Calculated properties

Within PBEsol + transition-state theory with r2SCAN vibrations, the Al vacancy on Al-terminated D019 Al3Y(10-11) (bulk-truncated surface, most stable termination) (remark: the same calculation in r2SCAN missed its lab check on pure metals' adatoms; this ideal face wouldn't be stable in equilibrium) is found to have a log₁₀(D∥ / cm² s⁻¹) of the defect at 300 °C, parallel to [010] of -14.2, a log10 of the surface mass-transport diffusivity δD (cm³/s) at 100 °C along [010], stoichiometric crystal of -31.8, a log10 of the surface mass-transport diffusivity δD (cm³/s) at 300 °C along [010], stoichiometric crystal of -23.5 and a log10 of the surface mass-transport diffusivity δD (cm³/s) at 400 °C along [010], stoichiometric crystal of -21.2.

the Si vacancy on Si-terminated MnP-type PdSi(100) (ideal cut) was studied in r2SCAN + transition-state theory with r2SCAN vibrations (remark: this method missed its lab check on pure metals' adatoms; another, rearranged cut of this plane is lower; this ideal face wouldn't be stable in equilibrium), where its log₁₀(D∥ / cm² s⁻¹) of the defect at 300 °C, parallel to [010] equals -8.2.

Within RPBE + transition-state theory with r2SCAN vibrations, a native Ca interstitial (Ca_i) in calcium monosilicide (CaSi) (Cmcm, no. 63) (remark: the same calculation in r2SCAN missed its lab check on diffusion in compounds) is found to have a base-10 logarithm of the a-axis defect diffusivity in cm²/s at 300 °C of -7.3.

Within RPBE + transition-state theory with r2SCAN vibrations, a Hf vacancy defect (VHf) in Al3Hf (I4/mmm, no. 139) (Strukturbericht D0_22) (remark: the same calculation in r2SCAN missed its lab check on diffusion in compounds) is found to have a base-10 logarithm of the point-defect diffusivity (cm²/s) at 300 °C for migration within the basal plane of -24.3.

a single Zr vacancy at the mixed Si/Zr-terminated ZrSi(111) surface (CrB type) (bulk-truncated surface, most stable termination) was studied in PBEsol + transition-state theory with r2SCAN vibrations (remark: the same calculation in r2SCAN missed its lab check on pure metals' adatoms; the path runs obliquely to this direction), where its log10 of the surface-defect hopping diffusivity in cm²/s at 300 °C, transverse to [1-10] equals -25.6, its log10(δD_s / cm³ s⁻¹) at 100 °C across [1-10], stoichiometric crystal equals -63.2, its log10(δD_s / cm³ s⁻¹) at 300 °C across [1-10], stoichiometric crystal equals -44.5 and its log10(δD_s / cm³ s⁻¹) at 400 °C across [1-10], stoichiometric crystal equals -39.3.

Within RPBE + transition-state theory with r2SCAN vibrations, the Al vacancy on Al-terminated I4/mmm Al4Ca(112) (ideal cut, lowest-energy termination) (remark: the same calculation in r2SCAN missed its lab check on pure metals' adatoms; a lower path may exist) is found to have a log10 of the surface-defect hopping diffusivity in cm²/s at 300 °C, transverse to [-110] of -8.9, a log10(δD_s / cm³ s⁻¹) at 100 °C across [-110], stoichiometric crystal of -31.3, a log10(δD_s / cm³ s⁻¹) at 300 °C across [-110], stoichiometric crystal of -22.9 and a log10(δD_s / cm³ s⁻¹) at 400 °C across [-110], stoichiometric crystal of -20.6.

Within RPBE + transition-state theory with r2SCAN vibrations, the Si adatom on Ni-terminated δ-Ni2Si(100) (bulk-truncated surface, most stable termination) (remark: the same calculation in r2SCAN missed its lab check on pure metals' adatoms) is found to have a log₁₀(D∥ / cm² s⁻¹) of the defect at 300 °C, parallel to [010] of -9.6, a log10 of the surface mass-transport diffusivity δD (cm³/s) at 100 °C along [010], stoichiometric crystal of -28.6, a log10 of the surface mass-transport diffusivity δD (cm³/s) at 300 °C along [010], stoichiometric crystal of -22.3 and a log10 of the surface mass-transport diffusivity δD (cm³/s) at 400 °C along [010], stoichiometric crystal of -20.5.

Within RPBE + transition-state theory with r2SCAN vibrations, an Al vacancy defect (VAl) in titanium trialuminide (Al3Ti) (I4/mmm, no. 139) (Strukturbericht D0_22) (remark: the same calculation in r2SCAN missed its lab check on diffusion in compounds) is found to have a log10(D_defect,c / cm² s⁻¹) at 300 °C of -11.3.

Within PBEsol + transition-state theory with r2SCAN vibrations, the Al vacancy on Al/Pt-terminated fluorite PtAl2(110) (ideal cut) (remark: the same calculation in r2SCAN missed its lab check on pure metals' adatoms; this ideal face wouldn't be stable in equilibrium) is found to have a log₁₀(D∥ / cm² s⁻¹) of the defect at 300 °C, parallel to [-110] of -9.7, a log10 of the surface mass-transport diffusivity δD (cm³/s) at 100 °C along [-110], stoichiometric crystal of -36.7, a log10 of the surface mass-transport diffusivity δD (cm³/s) at 300 °C along [-110], stoichiometric crystal of -27.3 and a log10 of the surface mass-transport diffusivity δD (cm³/s) at 400 °C along [-110], stoichiometric crystal of -24.7.

Within r2SCAN + transition-state theory with r2SCAN vibrations, V_Os on the Os/Si-terminated (110) surface of CsCl-type OsSi (unreconstructed) (remark: this method missed its lab check on pure metals' adatoms; uses lower magnetic states in which it wasn't relaxed; this ideal face wouldn't be stable in equilibrium) is found to have a log10 of the surface-defect hopping diffusivity in cm²/s at 300 °C, transverse to [001] of -30.5.

Within PBEsol + transition-state theory with r2SCAN vibrations, a native La interstitial (La_i) in lanthanum disilicide (LaSi2) (I4_1/amd, no. 141) (remark: the same calculation in r2SCAN missed its lab check on diffusion in compounds; its lowest form is La on Si's site plus Si interstitial; a lower path may exist) is found to have a base-10 logarithm of the point-defect diffusivity (cm²/s) at 300 °C for migration within the basal plane of -9.4.

Within r2SCAN + transition-state theory with r2SCAN vibrations, interstitial Si in RhSi (Pnma) (remark: this method missed its lab check on diffusion in compounds) is found to have a log10 of the defect diffusion coefficient along the b axis in cm²/s at 300 °C of -6.9.

the Al vacancy on Al-terminated D023 Al3Zr(110) (bulk-truncated surface, most stable termination) was studied in PBEsol + transition-state theory with r2SCAN vibrations (remark: the same calculation in r2SCAN missed its lab check on pure metals' adatoms), where its log10 of the surface-defect hopping diffusivity in cm²/s at 300 °C, transverse to [-110] equals -13.2, its log10(δD_s / cm³ s⁻¹) at 100 °C across [-110], stoichiometric crystal equals -37.1, its log10(δD_s / cm³ s⁻¹) at 300 °C across [-110], stoichiometric crystal equals -27.4 and its log10(δD_s / cm³ s⁻¹) at 400 °C across [-110], stoichiometric crystal equals -24.7.

A native Cu interstitial (Cu_i) in Cu2Al3 (P-3m1, no. 164) was studied in PBEsol + transition-state theory with r2SCAN vibrations (remark: the same calculation in r2SCAN missed its lab check on diffusion in compounds; a lower path may exist), where its log10(D_defect,c / cm² s⁻¹) at 300 °C equals -14.4.

Within RPBE + transition-state theory with r2SCAN vibrations, Al_Au–V_Au defect complex in AuAl (P2_1/m, no. 11) (β = 92°) (remark: the same calculation in r2SCAN missed its lab check on diffusion in compounds; a lower path may exist) is found to have a log10 of the defect diffusion coefficient along the b axis in cm²/s at 300 °C of -9.0.

Al surface vacancy on CuAl(11-1) (C2/m, Al-terminated) (lowest-energy (1×1) reconstruction found, cell with β = 125°) was studied in PBEsol + transition-state theory with r2SCAN vibrations (remark: the same calculation in r2SCAN missed its lab check on pure metals' adatoms; this form of the face wouldn't be stable in equilibrium; the path runs obliquely to this direction), where its log₁₀(D∥ / cm² s⁻¹) of the defect at 300 °C, parallel to [1-10] equals -9.9, its log10 of the surface mass-transport diffusivity δD (cm³/s) at 100 °C along [1-10], stoichiometric crystal equals -25.5, its log10 of the surface mass-transport diffusivity δD (cm³/s) at 300 °C along [1-10], stoichiometric crystal equals -20.4 and its log10 of the surface mass-transport diffusivity δD (cm³/s) at 400 °C along [1-10], stoichiometric crystal equals -19.0.